Simulation summary

InP, C in an interstitial position; DD-RSH-CAM; distance from the C atom to its nearest neighbour, P (charge +2) 1.60 Å; distance from the C atom to its nearest neighbour, P (charge +1) 1.74 Å; distance from the C atom to its nearest neighbour, P (charge 0) 1.70 Å
zinc-blende GaP [F-43m], interstitial C; DFT (r2SCAN); distance from the C atom to its nearest neighbour, P (charge +1) 1.75 Å; distance from the C atom to its nearest neighbour, P (charge -1) 1.75 Å; distance from the C atom to its nearest neighbour, P (charge -2) 1.79 Å